Q: What does PBE+U give for CsMnZrF7 (space group Cmcm)?
A: The formation enthalpy is -3.6 eV/atom.

Task: estimate the DFT (r2SCAN) result for PbSiP2 (space group P3m1) (remark: doubtful: it includes the strain energy of another functional's geometry).
Answer: formation enthalpy 0.0 eV/atom

Task: estimate the DFT-PBEsol result for Ta3NbCo8 (space group R3m) (ferromagnetic).
Answer: formation enthalpy -0.2 eV/atom

Task: estimate the DFT-PBE result for AgCu2Al3 (space group P4/mmm) (remark: doubtful: it includes the strain energy of another functional's geometry).
Answer: formation enthalpy -0.1 eV/atom

Q: What does DFT-PBEsol give for NbGe (space group Fm-3m)?
A: The formation enthalpy is -0.2 eV/atom.

Task: estimate the DFT-PBE result for MgZnSc4N4F4 (space group F-43m).
Answer: formation enthalpy -2.1 eV/atom

Q: What does DFT (LDA) give for GeSi2C2Sn (space group Imm2)?
A: The formation enthalpy is 0.2 eV/atom.

Task: estimate the SCAN result for Ta3AlC2 (space group P63/mmc) (remark: doubtful: it includes the strain energy of another functional's geometry).
Answer: formation enthalpy -0.6 eV/atom

Q: What does DFT-PBE give for Ti2P4Se (space group P-6m2)?
A: The formation enthalpy is -0.1 eV/atom.

Task: estimate the DFT-PBEsol result for zinc silicon nitride (space group P3m1) (remark: doubtful).
Answer: formation enthalpy -0.6 eV/atom

Task: estimate the AM05 result for L10 NiPt (space group P4/mmm).
Answer: formation enthalpy -0.1 eV/atom
As measured, Pt0.5Ni0.5 (alloy, Fm-3m) has a formation enthalpy of -9.264 kJ/mol (298 K, solid solution, from solid Pt and Ni).

Task: estimate the DFT-PBE result for RuAsSb (space group Pmn21) (remark: doubtful: it includes the strain energy of another functional's geometry).
Answer: formation enthalpy -0.3 eV/atom